First-principles data

Calculations on the (001) facet of Ni$_{8}$Sb (I4/mmm) (slab thickness = 5.4 Å) with MVS yield a work function of 4.77 eV.
Calculations on the (110) surface of Sc5Ir4In (P4/mmm) (4.4 Å film) with vdW-DF2 yield a work function of 3.94 eV.
With r2SCAN+rVV10, we obtain for the (010) facet of Y$_{3}$Sc$_{2}$AlN$_{6}$ (C2/m) (slab thickness = 4.9 Å) a work function of 2.77 eV.
Calculations on a thin film exposing the (0001) face of CaY$_{3}$ (thickness ≈ 11 Å, indexed as {0001} in the underlying hexagonal cell, Mg substituted for the outermost Ca) with HSE (remark: doubtful: this k-mesh is coarse for a metal) yield a work function of 3.09 eV.
With r2SCAN+rVV10, we obtain for a sheet of HfSbS4 (C2/m) (2 layers) (remark: doubtful) a work function of 5.96 eV.
With r2SCAN+D3(BJ)-ATM+SOC, we obtain for the (110) facet of TaRh$_{2}$Ga (P4/mmm) (slab thickness = 8.1 Å) a work function of 4.59 eV.
With optB88-vdW, we obtain for the (11-20) surface of Mg8ScPt6 (R-3) (7.7 Å film) a work function of 4.16 eV.
With GGA-PBEsol, we obtain for the (10-10) facet of Nb$_{2}$FeGa$_{3}$ (P6$_{3}$/mmc) (slab thickness = 13.1 Å) a work function of 4.08 eV.